crystal, space group, system, theory, remark, result
trigonal GeSi₂, "P3m1, No. 156", "P_Si center (site 7 of 8), 12.5% P doping", GGA-PBE, doubtful, total spin magnetic moment of the cell 0.156 Bohr magnetons; largest local magnetic moment (spin contribution) 0.022 Bohr magnetons
monoclinic Sn₂Pt₂S₇Se, "Cm, No. 8", "freestanding sheet, 1 monolayer", GGA-PBEsol, doubtful: it includes the strain energy of another functional's geometry, ΔEf -0.39 eV atom⁻¹